Simulation summary

Task: estimate the rev-vdW-DF2 result for a sheet of SnF4 in I4/mmm (2 layers).
Answer: electron affinity 7.37 eV

Q: What does PBE give for rhombohedral ZrVH$_4$ in R-3m, rhombohedral?
A: The calculated band gap is 0.00 eV.

Q: What does SCAN give for trigonal Sc$_2$Ge$_2$SeS$_4$ in P3m1, trigonal (remark: doubtful: it includes the strain energy of another functional's geometry)?
A: The formation energy is -1.20 eV/atom.

Task: estimate the PBE result for tetragonal MoGeSi (110) in I4mm, tetragonal (7.0 Å film).
Answer: work function 4.21 eV

Q: What does AM05 give for a substitutional Al impurity at the Ge site (Al$_{Ge}$) in tetragonal WGeSi in I4mm, tetragonal (1 in 9)?
A: The density of states within about 0.4 eV of the Fermi level is 0.216 states/eV per atom.

Q: What does LDA give for hexagonal Ti$_4$InAlC$_2$ in P-6m2, hexagonal?
A: The density of states within about 0.4 eV of the Fermi level is 0.371 states/eV per atom.

Task: estimate the PBE+D3(BJ) result for orthorhombic LiSi$_2$N$_3$ (110) in Cmc2$_1$, orthorhombic (13.7 Å film).
Answer: calculated smallest direct gap 3.950 eV

Q: What does r2SCAN give for a two-dimensional (2D) nanosheet of PtPdSe$_2$Te$_2$?
A: The hole mass (harmonic mean over directions) is 0.747 m_e.

Q: What does HSE06 give for a substitutional In impurity at the Si site (In$_{Si}$) in rhombohedral ZrSiC$_2$ in R3m, rhombohedral (1 in 7)?
A: The calculated widest gap near the Fermi level is 1.665 eV and the calculated gap between filled and empty levels is 0.000 eV.

Task: estimate the PBE result for tetragonal HfZrGe$_2$O$_8$ in I-4, tetragonal (remark: doubtful: it includes the strain energy of another functional's geometry).
Answer: energy of mixing from HfGeO4 and ZrGeO4 in the I41/a structure -0.005 meV/atom

Task: estimate the PBE result for silver (110) (7.2 Å film).
Answer: work function 4.15 eV
In experiments on it, the work function is 4.52 eV (single crystal, (110) face, photoelectric).

Task: estimate the PBE+D3 result for trigonal GaAl$_2$N$_3$ (11-20) in P3m1, trigonal (9.4 Å film).
Answer: electron affinity 3.36 eV

Task: estimate the PW91 result for a neutral O vacancy defect (Vac$_{O}$) (next to 1 Hf and 2 Sn) in orthorhombic HfSnO$_4$ in Cmmm, orthorhombic (24-atom cell, from the pure elements).
Answer: formation energy 3.95 eV

Q: What does PET-OMat-S (machine-learned potential) give for Ta3Ge4Si2 in C222?
A: The formation energy is -0.29 eV/atom.

Q: What does MACE-MPA-0 (machine-learned potential) give for rhombohedral Mg$_2$SiGeO$_6$ in R3, rhombohedral?
A: The bulk modulus is 176 GPa.

Task: estimate the TPSS result for monoclinic InGaTeSe in P2/m, monoclinic (remark: doubtful: it includes the strain energy of another functional's geometry).
Answer: formation energy -0.30 eV/atom

Q: What does revPBE+D3(BJ) give for a substitutional Cd impurity at the In site (Cd$_{In}$) in hexagonal InGaS$_2$ in P-6m2, hexagonal (1 in 8) (remark: doubtful)?
A: The net spin moment of the cell is 0.178 μB and the largest spin moment on one atom is 0.023 μB.

Task: estimate the MACE-MPA-0 (machine-learned potential) result for a neutral interstitial H atom (H$_{i}$) in tetragonal cupric oxide in P4$_2$/mmc, tetragonal (32-atom cell, O-rich).
Answer: formation energy 0.03 eV

Q: What does rev-vdW-DF2 give for hcp yttrium (11-20) (5.4 Å film)?
A: The work function is 3.07 eV.
In the lab, Y (P63/mmc) shows a work function of 3.2 eV (polycrystal).

Q: What does r2SCAN give for A-type yttrium oxide in P-3m1, trigonal (remark: doubtful: it includes the strain energy of another functional's geometry)?
A: The formation energy is -3.88 eV/atom.
Experiment gives Y2O3 (Ia-3) a formation enthalpy of -1907 kJ/mol (298 K).

Q: What does HSE06@PBE give for orthorhombic SnHf$_2$SiO$_8$ in Immm, orthorhombic?
A: The calculated widest gap near the Fermi level is 3.946 eV and the calculated gap between filled and empty levels is 3.946 eV.

Q: What does PBE+D3(BJ) give for a two-dimensional (2D) nanosheet of monoclinic ZrSnSe$_2$S$_2$ in P2/m, monoclinic (2 layers)?
A: The work function is 5.84 eV.

Q: What does r2SCAN give for Sn substituting for As in ZrCuSiAs in P4/nmm (1 in 8)?
A: The lattice constant a is 3.680 Å, the lattice constant c is 9.682 Å, the mean distance from the doped site to its 8 nearest neighbours is 2.722 Å and the change in volume per atom is 1.301 %.

Q: What does PBE+D3(BJ) give for a neutral Bi antisite on the Sb site (Bi$_{Sb}$) in rhombohedral BiSbSeTe$_2$ in R3m, rhombohedral (under +2.4% of biaxial strain in the (0001) plane, 35-atom cell)?
A: The mean outward shift of the defect site's first shell of neighbours is 0.048 Å and the largest shift of a host atom is 0.078 Å.